Task: estimate the transition-state theory with Eckart tunneling on ωB97M-V//ωB97X-D3(BJ) result for the gas-phase formation of In(C2H5)2F and Zn(C2H5)F from In(C2H5)F2 and Zn(C2H5)2 via ligand exchange (remark: not checked against measurements; overstated, as the saddle lies below the reactants; the pair may be trapped as a complex).
Answer: log10 of the rate constant in cm³ molecule⁻¹ s⁻¹ (100 °C, high-pressure limit) -9.8, log10 of the rate constant in cm³ molecule⁻¹ s⁻¹ (200 °C, high-pressure limit) -10.8, log10 of the rate constant in cm³ molecule⁻¹ s⁻¹ (300 °C, high-pressure limit) -11.7 and log10 of the rate constant in cm³ molecule⁻¹ s⁻¹ (400 °C, high-pressure limit) -12.3

Q: What does transition-state theory with Eckart tunneling on PBE0-D3(BJ)//ωB97X-D3(BJ) give for the gas-phase reaction RuOF4 + HBr → RuOBrF3 + HF (remark: the same calculation in ωB97M-V missed its lab check on rates; part of the path wasn't followed, so the barrier may be higher)?
A: The log10 of the rate constant in cm³ molecule⁻¹ s⁻¹ (100 °C, high-pressure limit) is -18.4, the log10 of the rate constant in cm³ molecule⁻¹ s⁻¹ (200 °C, high-pressure limit) is -17.2, the log10 of the rate constant in cm³ molecule⁻¹ s⁻¹ (300 °C, high-pressure limit) is -16.4 and the log10 of the rate constant in cm³ molecule⁻¹ s⁻¹ (400 °C, high-pressure limit) is -15.8.

Task: estimate the transition-state theory with Eckart tunneling on PBE0-D3(BJ)//ωB97X-D3(BJ) result for the gas-phase protolysis SiHI2OH + H2O → SiI2(OH)2 + H2 (remark: the same calculation in ωB97M-V missed its lab check on rates).
Answer: log10 of the rate constant in cm³ molecule⁻¹ s⁻¹ (100 °C, high-pressure limit) -30.6, log10 of the rate constant in cm³ molecule⁻¹ s⁻¹ (200 °C, high-pressure limit) -27.2, log10 of the rate constant in cm³ molecule⁻¹ s⁻¹ (300 °C, high-pressure limit) -24.9 and log10 of the rate constant in cm³ molecule⁻¹ s⁻¹ (400 °C, high-pressure limit) -23.2

Q: What does transition-state theory with Eckart tunneling on PW6B95-D3(BJ)//ωB97X-D3(BJ) give for the gas-phase reaction MoH2Cp2 + Si(OCH3)(OSiH3)3 → MoH(CH3O)Cp2 + SiH(OSiH3)3 (second reactant: a molecular model of a methoxy group; surface modeled: silica) (remark: not checked against measurements)?
A: The log10 of the rate constant in cm³ molecule⁻¹ s⁻¹ (100 °C, high-pressure limit) is -41.3, the log10 of the rate constant in cm³ molecule⁻¹ s⁻¹ (200 °C, high-pressure limit) is -36.3, the log10 of the rate constant in cm³ molecule⁻¹ s⁻¹ (300 °C, high-pressure limit) is -33.0 and the log10 of the rate constant in cm³ molecule⁻¹ s⁻¹ (400 °C, high-pressure limit) is -30.6.

Task: estimate the transition-state theory with Eckart tunneling on PW6B95-D3(BJ)//ωB97X-D3(BJ) result for the gas-phase reaction GeH4 + HBr → GeH3Br + H2 (remark: the same calculation in ωB97M-V missed its lab check on rates).
Answer: log10 of the rate constant in cm³ molecule⁻¹ s⁻¹ (100 °C, high-pressure limit) -33.3, log10 of the rate constant in cm³ molecule⁻¹ s⁻¹ (200 °C, high-pressure limit) -28.7, log10 of the rate constant in cm³ molecule⁻¹ s⁻¹ (300 °C, high-pressure limit) -25.7 and log10 of the rate constant in cm³ molecule⁻¹ s⁻¹ (400 °C, high-pressure limit) -23.5

Task: estimate the transition-state theory with Eckart tunneling on ωB97M-V//ωB97X-D3(BJ) result for the gas-phase oxidative addition CuI + H2O → CuH(OH)I (remark: this method missed its lab check on rates; part of the path wasn't followed, so the barrier may be higher; needs a change of spin, so may be far slower; may be far slower at low pressure; a path in another spin may be far faster).
Answer: log10 of the rate constant in cm³ molecule⁻¹ s⁻¹ (100 °C, triplet path, high-pressure limit) -53.9, log10 of the rate constant in cm³ molecule⁻¹ s⁻¹ (200 °C, triplet path, high-pressure limit) -45.0, log10 of the rate constant in cm³ molecule⁻¹ s⁻¹ (300 °C, triplet path, high-pressure limit) -39.1 and log10 of the rate constant in cm³ molecule⁻¹ s⁻¹ (400 °C, triplet path, high-pressure limit) -34.9

Q: What does transition-state theory with Eckart tunneling on CCSD(T)//ωB97X-D3(BJ) (ωB97X-V for some structures) give for the gas-phase formation of MoH2Cl3 and SiH3Cl from MoHCl4 and SiH4 via ligand exchange (remark: not checked against measurements; its basis overbinds saddles with such heavy atoms, so the barrier is probably too low)?
A: The log10 of the rate constant in cm³ molecule⁻¹ s⁻¹ (100 °C, high-pressure limit) is -20.2, the log10 of the rate constant in cm³ molecule⁻¹ s⁻¹ (200 °C, high-pressure limit) is -18.8, the log10 of the rate constant in cm³ molecule⁻¹ s⁻¹ (300 °C, high-pressure limit) is -17.9 and the log10 of the rate constant in cm³ molecule⁻¹ s⁻¹ (400 °C, high-pressure limit) is -17.2.

Task: estimate the transition-state theory with Eckart tunneling on PW6B95-D3(BJ)//ωB97X-D3(BJ) result for the gas-phase protolysis TaH3Cp2 + HCOOH → TaH2(HCOO)Cp2 + H2 (remark: the same calculation in ωB97M-V missed its lab check on rates).
Answer: log10 of the rate constant in cm³ molecule⁻¹ s⁻¹ (100 °C, high-pressure limit) -25.9, log10 of the rate constant in cm³ molecule⁻¹ s⁻¹ (200 °C, high-pressure limit) -23.5, log10 of the rate constant in cm³ molecule⁻¹ s⁻¹ (300 °C, high-pressure limit) -21.8 and log10 of the rate constant in cm³ molecule⁻¹ s⁻¹ (400 °C, high-pressure limit) -20.7

Task: estimate the transition-state theory with Eckart tunneling on PW6B95-D3(BJ)//ωB97X-D3(BJ) result for the gas-phase formation of RuOF3I and AlFI2 from RuOF4 and AlI3 via ligand exchange (remark: not checked against measurements; in ωB97M-V at 300 °C it's limited by collisions, so only an upper bound; overstated, as the saddle lies below the reactants).
Answer: log10 of the rate constant in cm³ molecule⁻¹ s⁻¹ (100 °C, high-pressure limit) -9.7, log10 of the rate constant in cm³ molecule⁻¹ s⁻¹ (200 °C, high-pressure limit) -9.7, log10 of the rate constant in cm³ molecule⁻¹ s⁻¹ (300 °C, high-pressure limit) -9.6 and log10 of the rate constant in cm³ molecule⁻¹ s⁻¹ (400 °C, high-pressure limit) -9.6

Task: estimate the transition-state theory with Eckart tunneling on PW6B95-D3(BJ)//ωB97X-D3(BJ) result for the gas-phase reaction SiCl4 + (CH3)2NNH2 → SiCl3NHN(CH3)2 + HCl (remark: the same calculation in ωB97M-V missed its lab check on rates).
Answer: log10 of the rate constant in cm³ molecule⁻¹ s⁻¹ (100 °C, high-pressure limit) -25.0, log10 of the rate constant in cm³ molecule⁻¹ s⁻¹ (200 °C, high-pressure limit) -22.9, log10 of the rate constant in cm³ molecule⁻¹ s⁻¹ (300 °C, high-pressure limit) -21.5 and log10 of the rate constant in cm³ molecule⁻¹ s⁻¹ (400 °C, high-pressure limit) -20.5

Task: estimate the transition-state theory with Eckart tunneling on PW6B95-D3(BJ)//ωB97X-D3(BJ) result for the gas-phase reaction SiHCl2OCH3 + CH3OH → SiCl2(OCH3)2 + H2 (remark: the same calculation in ωB97M-V missed its lab check on rates).
Answer: log10 of the rate constant in cm³ molecule⁻¹ s⁻¹ (100 °C, high-pressure limit) -30.7, log10 of the rate constant in cm³ molecule⁻¹ s⁻¹ (200 °C, high-pressure limit) -27.4, log10 of the rate constant in cm³ molecule⁻¹ s⁻¹ (300 °C, high-pressure limit) -25.2 and log10 of the rate constant in cm³ molecule⁻¹ s⁻¹ (400 °C, high-pressure limit) -23.7

Q: What does transition-state theory with Eckart tunneling on PBE0-D3(BJ)//ωB97X-D3(BJ) give for the gas-phase reaction CH3CH2SH + SiCl(OSiH3)3 → HCl + Si(OSiH3)3(SCH2CH3) (second reactant: a molecular model of a chloride; surface modeled: silica) (remark: not checked against measurements)?
A: The log10 of the rate constant in cm³ molecule⁻¹ s⁻¹ (100 °C, high-pressure limit) is -30.3, the log10 of the rate constant in cm³ molecule⁻¹ s⁻¹ (200 °C, high-pressure limit) is -27.4, the log10 of the rate constant in cm³ molecule⁻¹ s⁻¹ (300 °C, high-pressure limit) is -25.4 and the log10 of the rate constant in cm³ molecule⁻¹ s⁻¹ (400 °C, high-pressure limit) is -24.0.